First-principles data

| Crystal | Space group | System | Theory | Surface energy γ [J m-2] |
|---|---|---|---|---|
| spinel CdFe2O4 | Fd-3m | (100) surface | r2SCAN+U | 1.2 |